First-principles data

LDA (VWN) run on VW2Si6 [C222] finished: electronic DOS in a window of about ±0.2 eV centered on the Fermi energy = 0.284 states/eV per atom
HSE06 run on V3WRu2 [Cmmm], (010) face, 19.1-Å-thick slab finished: electronic DOS in a window of about ±0.2 eV centered on the Fermi energy = 0.493 states/eV per atom